According to BLYP, Cs2PbClI2Br3 (Fmm2) (remark: doubtful: it includes the strain energy of another functional's geometry) has an excess enthalpy over a mechanical mixture of I4mm Cs$_2$PbClBr$_5$ and I4mm Cs$_2$PbClI$_5$ of 0.139 meV atom⁻¹.

At the BLYP level, Cs$_2$PbClI$_4$Br (I4mm, no. 107) (remark: doubtful: it includes the strain energy of another functional's geometry) shows an excess enthalpy over a mechanical mixture of I4mm Cs$_2$PbClBr$_5$ and I4mm Cs$_2$PbClI$_5$ of 1.403 meV atom⁻¹.